Crystal  Case  Theory  Remark  Result
reaction Co(CH3N(CH2)CH2CH2N(CH3)CH3)* → Co* + CH3N(CH2)CH2CH2N(CH3)CH3* on Al/Co-terminated CoAl(110) precovered with 2.2 I per nm²  0.91 nm² cell  rev-vdW-DF2  this method missed its lab check on clean surfaces' barriers; the barrier may be too high, as the path starts above the reactants' lowest state; only an estimate, as no saddle converged  intrinsic activation energy of the surface step, from the adsorbed reactant 1.57 eV; reverse barrier height, Eb,rev, from products at infinite separation on the surface 1.09 eV
splitting of surface-bound SiH2Br2 into surface-bound SiH2Br and one bromine adatom on the molybdenum/silicon-terminated (110) face of tetragonal MoSi2  -  rev-vdW-DF2  this method missed its lab check; it probably has a faster way to split; the saddle is mainly another motion than the bond's breaking  intrinsic activation energy of the surface step, from the adsorbed reactant 0.27 eV; apparent activation barrier, referenced to the gas-phase reactant -1.89 eV
HCOOH(ads) → HCO(ads) + OH(ads) on O-covered Ru(10-15), initial O coverage 8.9 atoms nm⁻²  1.35 nm² cell  RPBE//rev-vdW-DF2  the barrier may be too high, as the path starts above the reactants' lowest state; the layer rearranges into a higher form than its reference, and a lower one may exist; the search may have missed a lower arrangement of the layer  intrinsic activation energy of the surface step, from the adsorbed reactant 1.59 eV; ΔETS relative to the clean surface (gas-phase reference for both) 1.44 eV
the reaction Al(CH3)3* → Al(CH3)2* + CH3* on Al/Rh-terminated RhAl(110) precovered with 3.0 PF3 per nm²  1.01 nm² cell  optB88-vdW//rev-vdW-DF2  the same calculation in rev-vdW-DF2 missed its lab check on clean surfaces' barriers; a bond is so stretched that an adsorbate may be little more than its pieces; an adsorbed state may be short-lived  intrinsic activation energy of the surface step, from the adsorbed reactant 0.07 eV
H loss from Si2H6* to give SiH3SiH2* and H* on the Si-terminated (112) facet of tetragonal-phase WSi2 already carrying 8.0 Cl adatoms per nm²  1.24 nm² cell  optB88-vdW//rev-vdW-DF2  the same calculation in rev-vdW-DF2 missed its lab check on clean surfaces' barriers; the surface itself rearranges; the layer has a lower arrangement that the search missed; the saddle has no imaginary mode on a rigid slab; may include a further rebuilding of the surface  intrinsic activation energy of the surface step, from the adsorbed reactant 0.88 eV
surface reaction CH3N(CH3)CH2C(CH3)O* → CH3N(CH3)CHC(CH3)O* + H* over η2-CuAl(001) (Al/Cu termination, b < c < a setting)  -  r2SCAN+rVV10//rev-vdW-DF2  the same calculation in rev-vdW-DF2 missed its lab check; a much lower path may exist  intrinsic activation energy of the surface step, from the adsorbed reactant 1.27 eV; apparent activation barrier, referenced to the gas-phase reactant -1.67 eV
N2H4* → 2 NH2* on I-precovered Mo(110) (6.2 I/nm²)  1.12 nm² cell  RPBE//rev-vdW-DF2  only an estimate, as no saddle converged  intrinsic activation energy of the surface step, from the adsorbed reactant 0.77 eV; reverse barrier height, Eb,rev, from products at infinite separation on the surface 3.13 eV; ΔETS relative to the clean surface (gas-phase reference for both) 1.42 eV
SiCl4(ad) → SiCl3(ad) + Cl(ad) on Co/Si-terminated CoSi(100) precovered with PF3 at 3.4 × 10¹⁴ cm⁻²  1.17 nm² cell  r2SCAN+rVV10//rev-vdW-DF2  the same calculation in rev-vdW-DF2 missed its lab check on clean surfaces' barriers; DFT didn't follow the whole path; the slab's lower magnetic state isn't used  intrinsic activation energy of the surface step, from the adsorbed reactant 0.43 eV; ΔETS relative to the clean surface (gas-phase reference for both) -0.29 eV
the reaction Si2Cl6* → SiCl2SiCl3* + Cl* on Ni/Si-terminated NiSi(111) precovered with 1.9 (EtCp) per nm²  1.54 nm² cell  rev-vdW-DF2  this method missed its lab check on clean surfaces' barriers; the barrier may be too low, as DFT didn't follow the whole path  intrinsic activation energy of the surface step, from the adsorbed reactant 0.58 eV; apparent activation barrier, referenced to the gas-phase reactant -0.02 eV
reaction Al(N(CH3)2)3I* → Al(N(CH3)2)3* + I* on Al/Cu-terminated θ-CuAl2(101)  -  optB88-vdW//rev-vdW-DF2  the same calculation in rev-vdW-DF2 missed its lab check  intrinsic activation energy of the surface step, from the adsorbed reactant 0.57 eV
the reaction Ir(C2H4)2(Cp)* → Ir(C2H4)2* + (Cp)* on Ir(211) precovered with 1.6 (Cp) per nm²  1.82 nm² cell  rev-vdW-DF2  this method missed its lab check on clean surfaces' barriers; an adsorbate's ring lies on the surface, and has nearly left its metal; the barrier may be too high, as the path starts above the reactants' lowest state; the saddle has no imaginary mode on a rigid slab  intrinsic activation energy of the surface step, from the adsorbed reactant 0.29 eV
surface dissociation step CHC* + * → C2* + H* on Al/Ru-terminated RuAl(110)  -  rev-vdW-DF2  this method missed its lab check  intrinsic activation energy of the surface step, from the adsorbed reactant 1.20 eV
bond scission of adsorbed WI2 that gives WI* and I* on tungsten (110)  -  rev-vdW-DF2  this method missed its lab check; a bond is so stretched that an adsorbate may be little more than its pieces; the barrier may be too low, as DFT didn't follow the whole path; the top lies below the separated reactants or products  intrinsic activation energy of the surface step, from the adsorbed reactant 0.14 eV
reaction PtF6* → PtF5* + F* on Si-terminated PtSi(011) (axes b < a < c) precovered with 5.1 F per nm²  1.58 nm² cell  r2SCAN+rVV10//rev-vdW-DF2  the same calculation in rev-vdW-DF2 missed its lab check on clean surfaces' barriers; the surface itself rearranges; an adsorbed state may be short-lived; the barrier may be too high, as the path starts above the reactants' lowest state; the layer rearranges into a higher form than its reference, and a lower one may exist; a lower path, on which other bonds change too, may exist; further bonds break past the saddle  intrinsic activation energy of the surface step, from the adsorbed reactant 0.62 eV
Ta(CH3)2Cl2* + NH2* formation from Ta(CH3)2(NH2)Cl2* on the (10-11) plane of ε-TaN with a terminating N layer  -  r2SCAN+rVV10//rev-vdW-DF2  the same calculation in rev-vdW-DF2 missed its lab check; a bond is so stretched that an adsorbate may be little more than its pieces  intrinsic activation energy of the surface step, from the adsorbed reactant 0.36 eV
dissociation step *CHCCHC → *CHCCH + *C on the (100) facet of Rh  -  rev-vdW-DF2  this method missed its lab check  intrinsic activation energy of the surface step, from the adsorbed reactant 0.83 eV
the reaction iPr-amd* → CH3CH(CH3)NC(CH3)NC(CH3)CH3* + H* on Al-terminated Ni2Al3(10-11)  iPr-amd: N,N'-diisopropylacetamidinate  r2SCAN+rVV10//rev-vdW-DF2  the same calculation in rev-vdW-DF2 missed its lab check  intrinsic activation energy of the surface step, from the adsorbed reactant 1.09 eV
reaction Hf(cyclo[CCHCHCHCH])Cp(NH)* → Hf(cyclo[CCHCHCHCH])(NH)* + (Cp)* on Hf/N-terminated HfN(100)  -  RPBE//rev-vdW-DF2  -  intrinsic activation energy of the surface step, from the adsorbed reactant 0.94 eV
SiH2I2* → SiHI2* + H* on O-precovered, Si-terminated Mo3Si(110) (17.0 O/nm²)  1.35 nm² cell  RPBE//rev-vdW-DF2  the surface itself rearranges; the layer rearranges into a lower form than its reference; it may split as it lands; the layer has a lower arrangement that the search missed; the barrier may be too high, as the path starts above the reactants' lowest state; the saddle has no imaginary mode on a rigid slab; counts from the reactant's rearranged layer; the top may be too high, as its layer is in a higher form than the reactant's; the search may have missed a lower arrangement of the layer; may include a further rebuilding of the surface; the saddle is mainly another motion than the bond's breaking  intrinsic activation energy of the surface step, from the adsorbed reactant 1.70 eV
surface dissociation step SiClF3* + * → SiClF2* + F* on Si/Ti-terminated Ti5Si3(0001)  -  optB88-vdW//rev-vdW-DF2  the same calculation in rev-vdW-DF2 missed its lab check; the program warned about an electronic state; the barrier may be too low, as DFT didn't follow the whole path  intrinsic activation energy of the surface step, from the adsorbed reactant 0.11 eV; apparent activation barrier, referenced to the gas-phase reactant -1.75 eV
reaction SiH3N(CH3)2* → N(CH3)2* + SiH3* on Ru/Si-terminated CsCl-type RuSi(110) precovered with 7.2 Cl per nm²  0.97 nm² cell  optB88-vdW//rev-vdW-DF2  the same calculation in rev-vdW-DF2 missed its lab check on clean surfaces' barriers; the surface itself rearranges; the layer rearranges into a higher form than its reference, and a lower one may exist; the barrier may be too high, as the path starts above the reactants' lowest state; only an estimate, as no saddle converged  intrinsic activation energy of the surface step, from the adsorbed reactant 2.97 eV
reaction Hf(CH3O)(MeCp)* → Hf(MeCp)* + CH3O* on Si-terminated HfSi(210) (axes b < c < a)  -  RPBE//rev-vdW-DF2  -  intrinsic activation energy of the surface step, from the adsorbed reactant 1.55 eV
elementary step CH3C* → CH3* + C* on CoSi2(110) with mixed Co/Si termination  -  rev-vdW-DF2  this method missed its lab check  intrinsic activation energy of the surface step, from the adsorbed reactant 2.01 eV
the reaction SiH3CH3* → CH3* + SiH3* on Si-terminated NbSi2(10-12) precovered with 9.1 Cl per nm²  1.53 nm² cell  RPBE//rev-vdW-DF2  the surface itself rearranges; an adsorbed state may be short-lived; the layer has a lower arrangement that the search missed; the layer rearranges into a lower form than its reference; the search may have missed a lower arrangement of the layer; may include a further rebuilding of the surface; only an estimate, as no saddle converged; the reactant is unbound in this method, so this means little  intrinsic activation energy of the surface step, from the adsorbed reactant 2.10 eV